DFT results

nitrogen-doped 4H-SiC (P6_3mc) containing 3.0×10²¹ cm⁻³ of substitutional N_C (6.25% of that sublattice), periodic array of neutral dopants, site beside 4 Si (quasi-cubic), at the undoped r2SCAN lattice, site symmetry 3m, no spin-orbit coupling by HSE06 on r²SCAN geometries (remark: this method missed its lab check; another form is close in energy, and other methods may prefer it) -> m*_opt (undoped host, rigid bands, same electron concentration) 0.497 mₑ, unscreened plasmon energy of the undoped host at matched electron density in the rigid-band approximation (RBA) 2.90 eV
Si3Ge in the P-4m2 structure with 4.17% Te occupancy of the Si sublattice (1.5×10²¹ cm⁻³), ordered alloy, periodic array of neutral dopants, site beside 2 Si and 2 Ge, at the undoped r2SCAN lattice, site symmetry mm2, no spin-orbit coupling by HSE06 on r²SCAN geometries (remark: this method missed its lab check; another form is close in energy, and other methods may prefer it; the sampled k-points may miss some valleys) -> optical mass m_opt with the donors replaced by host atoms and jellium at the same free-electron count 0.422 mₑ, bare free-carrier plasmon energy of the impurity-free host with the same number of added electrons in jellium 3.14 eV
indium-doped silicon (Fd-3m) with a substitutional dopant concentration of 2.3×10²⁰ cm⁻³ (0.463 at.%), periodic array of neutral dopants, at the undoped r2SCAN lattice, no spin-orbit coupling by DFT (r2SCAN) (remark: the same calculation in HSE06 missed its lab check) -> optical effective mass m*_opt (undoped host, rigid bands, same hole concentration) 0.333 mₑ, unscreened ħω_p (undoped host, rigid bands, same hole concentration) 0.975 eV
2H-MoSe2:Ta (P63/mmc, 12.5% Mo-site substitution, [Ta] = 2.0×10²¹ cm⁻³), bulk layered crystal, periodic array of neutral dopants, at the undoped r2SCAN+rVV10 lattice, no spin-orbit coupling by HSE06 on r²SCAN+rVV10 geometries (remark: this method missed its lab check) -> optical effective mass m*_opt (undoped host, rigid bands, same hole concentration) 0.971 mₑ, unscreened ħω_p (undoped host, rigid bands, same hole concentration) 1.69 eV
boron-doped 4H-SiC (P6_3mc) containing 1.0×10²¹ cm⁻³ of substitutional B_C (2.08% of that sublattice), periodic array of neutral dopants, site beside 4 Si (quasi-cubic), at the undoped r2SCAN lattice, site symmetry 3m, no spin-orbit coupling by DFT (r2SCAN) (remark: the same calculation in HSE06 missed its lab check; another form is close in energy, and other methods may prefer it) -> optical effective mass m*_opt (undoped host, rigid bands, same hole concentration) 1.08 mₑ, unscreened ħω_p (undoped host, rigid bands, same hole concentration) 1.13 eV
SiGe:Sb (F-43m, N_Sb = 3.7×10²⁰ cm⁻³, 1.56% of Si sites), ordered alloy, periodic array of neutral dopants, at the undoped r2SCAN lattice, no spin-orbit coupling by DFT (r2SCAN) (remark: the same calculation in HSE06 missed its lab check) -> m*_opt (undoped host, rigid bands, same electron concentration) 0.333 mₑ, unscreened plasmon energy of the undoped host at matched electron density in the rigid-band approximation (RBA) 1.23 eV
3C-SiC (F-43m) with B on 6.25% of the Si sites (3.0×10²¹ cm⁻³), periodic array of neutral dopants, at the undoped r2SCAN lattice, no spin-orbit coupling by HSE06 on r²SCAN geometries (remark: this method missed its lab check) -> optical effective mass m*_opt (undoped host, rigid bands, same hole concentration) 0.707 mₑ, unscreened ħω_p (undoped host, rigid bands, same hole concentration) 2.43 eV
hexagonal 2H-WS2 (P63/mmc) with S sites 1% occupied by P (3.7×10²⁰ dopants/cm³), bulk layered crystal, periodic array of neutral dopants, at the undoped r2SCAN+rVV10 lattice, no spin-orbit coupling by TASK on r²SCAN+rVV10 geometries (remark: the same calculation in HSE06 missed its lab check) -> optical effective mass m*_opt (undoped host, rigid bands, same hole concentration) 0.686 mₑ, unscreened ħω_p (undoped host, rigid bands, same hole concentration) 0.860 eV
hexagonal 2H-WS2 (P63/mmc) with W sites 4.17% occupied by Nb (7.7×10²⁰ dopants/cm³), bulk layered crystal, periodic array of neutral dopants, at the undoped r2SCAN+rVV10 lattice, no spin-orbit coupling by r²SCAN on r²SCAN+rVV10 geometries (remark: the same calculation in HSE06 missed its lab check) -> optical effective mass m*_opt (undoped host, rigid bands, same hole concentration) 0.791 mₑ, unscreened ħω_p (undoped host, rigid bands, same hole concentration) 1.16 eV
3C polytype of SiC (F-43m) in which aluminum substitutes for 1.56% of the silicon atoms (7.6×10²⁰ dopants per cm³), periodic array of neutral dopants, at the undoped r2SCAN lattice, no spin-orbit coupling by DFT (r2SCAN) (remark: the same calculation in HSE06 missed its lab check) -> optical effective mass m*_opt (undoped host, rigid bands, same hole concentration) 0.688 mₑ, unscreened ħω_p (undoped host, rigid bands, same hole concentration) 1.23 eV
2H-WSe2 (P63/mmc) with Nb on 2% of the W sites (3.2×10²⁰ cm⁻³), bulk layered crystal, periodic array of neutral dopants, at the undoped r2SCAN+rVV10 lattice, no spin-orbit coupling by r²SCAN on r²SCAN+rVV10 geometries (remark: the same calculation in HSE06 missed its lab check; the sampled k-points may miss some valleys) -> optical effective mass of the undoped host with the same number of holes in a jellium background 0.858 mₑ, unscreened plasma energy E_p of the host crystal with the same hole density compensated by jellium instead of dopant ions 0.720 eV
3C polytype of SiC (F-43m) in which bismuth substitutes for 1.56% of the silicon atoms (7.6×10²⁰ dopants per cm³), periodic array of neutral dopants, at the undoped r2SCAN lattice, no spin-orbit coupling by DFT (r2SCAN) (remark: the same calculation in HSE06 missed its lab check) -> m*_opt (undoped host, rigid bands, same electron concentration) 0.343 mₑ, unscreened plasmon energy of the undoped host at matched electron density in the rigid-band approximation (RBA) 1.74 eV